Calculated properties

According to r²SCAN, Ca3Ni6Ge2 (Im-3m) (remark: metallic, and in good metals electrons carry most of the heat) has a B/G of 1.76, a longitudinal sound velocity of 5.32 km s⁻¹, a S-wave velocity V<sub>S</sub> of 3.03 km s⁻¹, a Debye sound velocity v<sub>D</sub> of 3.36 km s⁻¹, a Debye temperature T<sub>D</sub> of 399 K and a minimum lattice thermal conductivity of 1.0 W/m-K.
According to r²SCAN, In<sub>2</sub>Ni<sub>2</sub>Mg (P2<sub>1</sub>/m, No. 11) has a reflectivity at 450 nm of 47 %, a reflectivity at 550 nm of 46 %, a reflectivity at 633 nm of 43 % and a reflectivity at 650 nm of 43 %.
According to r²SCAN, dicopper tin trisulfide (Cmc2<sub>1</sub>, No. 36) has an elastic tensor component C<sub>11</sub> of 119 GPa, an elastic tensor component C<sub>12</sub> of 55.1 GPa, an elastic tensor component C<sub>13</sub> of 43.2 GPa, an elastic tensor component C<sub>22</sub> of 114 GPa, an elastic tensor component C<sub>23</sub> of 46.0 GPa and an elastic tensor component C<sub>33</sub> of 143 GPa.
According to r²SCAN, AgRh<sub>2</sub>Ca<sub>4</sub> (I4/mmm, No. 139) has an electronic DOS at the Fermi energy of 0.47 per eV per atom.
According to r²SCAN, Ni2CoTe2 (Ibam) has a plasma frequency ω<sub>p</sub> of 3.37 eV, a square root of the mean-square Fermi velocity of 3.99 ×10⁵ m/s, a ρ<sub>0λ</sub> product of 18.6 ×10⁻¹⁶ Ω m², a lowest Drude plasma frequency of 2.91 eV, a maximum plasma frequency of 3.59 eV and an electrical resistivity times electron mean free path (ρ·λ) for transport along the best axis of 15.3 ×10⁻¹⁶ Ω m².
According to r2SCAN+rVV10, Tl3ScPu2Te6 (C2/m) has an atomic volume of 34.0 A^3/atom.
At the r2SCAN+rVV10 level, Ga<sub>4</sub>LiI<sub>5</sub> (I4, No. 79) shows an atomic volume of 33.0 A^3/atom.
According to r²SCAN, the 119Sn nuclear gamma resonance (NGR) spectrum of SnAg<sub>2</sub>Mg<sub>2</sub> (P4/mbm, No. 127) has a tin isomer shift referenced to SnO<sub>2</sub> or CaSnO<sub>3</sub> of 2.36 mm/s, a quadrupole splitting (QS) at the Sn site of -0.39 mm/s, a Sn-site V<sub>zz</sub> of 4.75 ×10²¹ V/m² and an asymmetry parameter of the electric field gradient at Sn of 0.00.
At the r²SCAN level, Cu<sub>2</sub>Ni<sub>6</sub>V (P-62m, No. 189) shows an absorptive part of the interband relative permittivity at 3 eV of 15 and an absorptive part of the interband relative permittivity at 5 eV of 6.6.
According to r²SCAN, Ag<sub>4</sub>MgY<sub>3</sub> (P4/mmm, No. 123) has a plasma frequency ω<sub>p</sub> of 4.61 eV, a square root of the mean-square Fermi velocity of 5.21 ×10⁵ m/s, a ρ<sub>0λ</sub> product of 12.7 ×10⁻¹⁶ Ω m², a lowest Drude plasma frequency of 4.57 eV, a maximum plasma frequency of 4.69 eV and an electrical resistivity times electron mean free path (ρ·λ) for transport along the best axis of 12.0 ×10⁻¹⁶ Ω m².
At the r²SCAN level, AlCu<sub>2</sub>Y (P6<sub>3</sub>/mmc, No. 194) shows a formation enthalpy of -0.39 eV/atom.
At the r2SCAN+rVV10 shifted to the HSE06 gap level, Rb3HoTm2S6 (C2/m) (remark: 4f levels left out) shows a threshold energy for direct absorption of 1 per micrometer of 3.98 eV, a calculated energy difference ΔE (absorption onset minus band gap) of 0.75 eV, a threshold energy for direct absorption of 10 per micrometer of 4.03 eV, an optical absorption coefficient for vertical transitions at a wavelength of 589 nm of 0.00 per μm and an ideal solar cell efficiency for a 0.5 μm thick absorber with direct absorption only of 0.0 %.
According to r²SCAN, Sc3IrO6 (R-3) has a Sc 3d electron count per atom (filled states) of 1.2, a normalized first moment of the occupied Sc 3d projected density of states about the VBM of -4.57 eV, an Ir 5d electron count per atom (filled states) of 7.1, a normalized first moment of the occupied Ir 5d projected density of states about the VBM of -2.28 eV, an O 2p electron count per atom (filled states) of 5.0 and a normalized first moment of the occupied O 2p projected density of states about the VBM of -4.31 eV.
According to r²SCAN, La8RhAu5 (I-4) has a mean net atomic charge of La from Bader analysis of 1.32 e, a mean net atomic charge of Rh from Bader analysis of -1.89 e and a mean net atomic charge of Au from Bader analysis of -1.74 e.
According to r²SCAN, SnIn<sub>4</sub>Ca (Cmcm, No. 63) has a plasma frequency ω<sub>p</sub> of 5.82 eV, a square root of the mean-square Fermi velocity of 8.43 ×10⁵ m/s, a ρ<sub>0λ</sub> product of 13.2 ×10⁻¹⁶ Ω m², a lowest Drude plasma frequency of 5.23 eV, a maximum plasma frequency of 6.21 eV and an electrical resistivity times electron mean free path (ρ·λ) for transport along the best axis of 11.8 ×10⁻¹⁶ Ω m².
At the HSE06 level, Tb<sub>3</sub>Sm<sub>5</sub>N<sub>8</sub> (R-3m, No. 166) (remark: 4f levels left out) shows a calculated band gap of 0.69 eV.
At the r2SCAN+rVV10 level, Ba<sub>7</sub>Sb<sub>3</sub>O<sub>2</sub> (I4/mmm, No. 139) shows a bulk elastic modulus of 40 GPa.
According to r²SCAN, LaIr2SnSb (P4/nmm) has a La-site V<sub>zz</sub> of 6.20 ×10²¹ V/m², an asymmetry parameter of the electric field gradient at La of 0.00, a La NQCC (absolute value) of 30.9 MHz, a La NQR frequency ν<sub>NQR</sub> (highest line) of 6.62 MHz, a Sn-site V<sub>zz</sub> of -8.67 ×10²¹ V/m² and an asymmetry parameter of the electric field gradient at Sn of 0.00.
At the r2SCAN+rVV10 level, AgCs<sub>5</sub>O<sub>2</sub>Se (P4/mmm, No. 123) shows an effective mass of electrons of 1.20 mₑ.
At the r²SCAN level, Nb<sub>3</sub>Ti<sub>3</sub>Si<sub>2</sub> (R32, No. 155) shows a magnetic moment of 0.13 μB/atom.
According to r²SCAN, Rh<sub>2</sub>MgGe<sub>2</sub> (P2<sub>1</sub>/m, No. 11) has an atomic volume of 16.1 A^3/atom.
At the r²SCAN level, TiZr<sub>2</sub>Ge<sub>2</sub> (P4/mbm, No. 127) shows a G of 88.4 GPa, a Young's modulus E of 217 GPa, a Poisson's ratio ν of 0.23, a ρ of 6.73 g cm⁻³, a hydrostatic bulk modulus of 134 GPa and a universal elastic anisotropy (A<sub>U</sub>) of 0.20.
According to r²SCAN, Pd<sub>4</sub>MoV (Pmmm, No. 47) has a magnetic moment of 0.00 μB/atom.
At the r²SCAN level, Hf<sub>3</sub>Sc (P6<sub>3</sub>/mmc, No. 194) shows a reflectivity at 450 nm of 53 %, a reflectivity at 550 nm of 56 %, a reflectivity at 633 nm of 48 % and a reflectivity at 650 nm of 49 %.